tetragonal Y3Ni2Au (P4/mmm)
functional: BEEF-vdW
ΔE_f: -0.5 eV atom⁻¹

rhombohedral ScIn3AlN5 (R3m), uniaxial strain ∥ [1-100]: +2%
functional: rev-vdW-DF2
computed lowest direct bandgap: 0.480 eV